| formula | system | theory | remark | a_iso(¹⁴N) [MHz] | dipolar hyperfine coupling T of ¹⁴N (A∥ = A_iso + 2T) [MHz] | ¹⁴N quadrupole coupling constant e²qQ/h [MHz] | local spin population from Voronoi analysis [electrons] |
|---|---|---|---|---|---|---|---|
| beta-silicon nitride | As substitutional on Si, charge 0, spin 1/2, about Cs symmetry, nucleus: N with 2 Si at 1.73 Å and 1 As at 1.84 Å, 1.84 Å from the atom with the most spin | DD-PBE0 on HSE06 geometries | this charge is never the stable one | 32.3 | 3.51 | -3.06 | 0.068 |